{"compound": "near-interface Si dangling bond backed by three O, SiO2 on Si(001)", "system": "3.1 Å into the amorphous SiO2 from interface 1, total charge 0, reaction: Si• + NH3 → Si-NH2 + H", "method": "HISS", "remark": "one path at one site in one model; the bonds that change differ from those named; the products have a lower arrangement; not checked against measurements", "energy of the final state relative to the neutral dangling bond alone and NH3 in the gas [eV]": -0.34}